Simulation summary

HF-mediated Al–P bond scission in the AlP model cluster Al(OH)2(H2O)-PH2 in water (3 further explicit waters, etchant at 1 mol/L, a path on which the metal first binds the new group) was studied in DLPNO-CCSD(T)/CBS//B3LYP-D4 plus ωB97M-V/SMD solvation (remark: this method missed its lab check; includes the metal's uptake of water; the metal may hold too few waters), where its Gibbs energy change ΔG for forming the prereaction complex from the separated reactants at 25 °C equals -11.6 kJ/mol, its ΔG‡(TS1) relative to separated reactants (Al–F formation + 3 H transfers, 25 °C) equals 23.3 kJ/mol, its Gibbs free energy of the first intermediate (bond intact, new non-water ligand on the metal) relative to the separated reactants at 25 °C equals -51.9 kJ/mol, its G_rel of the 2nd TS (H transfer, 25 °C, reference: reactants at infinite separation) equals -4.0 kJ/mol, its second-intermediate free energy referenced to the free reactants (bond not yet broken, entering group other than water bonded to the metal, 25 °C) equals -101.1 kJ/mol and its ΔG of the product complex vs. separated reactants (25 °C) equals -124.3 kJ/mol.
Within r²SCAN-D4/SMD//B3LYP-D4, Si–Si bond oxidation by H2O2 in the presence of NH3 in water (Si(SiH3)3-SiH3 cluster model of Si) (3 further explicit waters, etchant at 1 mol/L, its parts already together, multistep oxidation) (remark: this method missed its lab check) is found to have a Gibbs energy change ΔG for forming the prereaction complex from the separated reactants at 25 °C of 27.9 kJ/mol, a ΔG (separated reactants → intermediate, bond uncleaved, T = 25 °C) of 50.4 kJ/mol, a Gibbs free energy change from the free reactants to the second transition state (Si–O bond forms as the Si–Si and O–O bonds break) at 25 °C of 41.1 kJ/mol and a ΔG of the product complex vs. separated reactants (25 °C) of -439.1 kJ/mol.
the aqueous-phase Ge–Ge cleavage reaction of Ge(GeH3)(OH)F-GeH3 (a cluster model for Ge) with HF (3 further explicit waters, etchant at 1 mol/L, associative path) was studied in ωB97M-V/SMD//B3LYP-D4 (remark: this method missed its lab check), where its Gibbs energy change ΔG for forming the prereaction complex from the separated reactants at 25 °C equals 21.9 kJ/mol, its Gibbs free energy of the first intermediate (adduct) relative to the separated reactants at 25 °C equals 35.0 kJ/mol, its relative Gibbs energy of TS2 (Ge-Ge cleavage, 25 °C, separated reactants = 0) equals 138.6 kJ/mol, its Gibbs free energy change at 25 °C from the separated reactants to the second intermediate, with the bond broken and a new group bonded to the central atom equals 128.4 kJ/mol and its ΔG of the product complex vs. separated reactants (25 °C) equals 0.7 kJ/mol.
Within r²SCAN-D4/SMD//B3LYP-D4, the aqueous cleavage of the Si-O bond of Si(OH)3-OSi(OH)2F (a cluster model of SiO2) by HF (3 further explicit waters, etchant at 1 mol/L, associative path) (remark: this method missed its lab check) is found to have a Gibbs energy change ΔG for forming the prereaction complex from the separated reactants at 25 °C of 2.8 kJ/mol, a ΔG‡(TS1) relative to separated reactants (Si–F formation + 2 H transfers, 25 °C) of 38.1 kJ/mol, a Gibbs free energy of the first intermediate (adduct) relative to the separated reactants at 25 °C of 23.7 kJ/mol, a G_rel of the 2nd TS (H transfer, 25 °C, reference: reactants at infinite separation) of 25.8 kJ/mol, a G_rel of intermediate 2 (adduct, 25 °C, reference: reactants at infinite separation) of 26.3 kJ/mol and a G(TS3, Si-O breaking) − ΣG(isolated reactants) at 25 °C of 32.1 kJ/mol.